Simulation summary

Formula	Symmetry	Functional	Magnetic moment per atom [μ_B/atom]
Co5Pd	P4/mmm	PBEsol	1.43
trigonal CoAg2Cu3	P-3m1	WC	0.27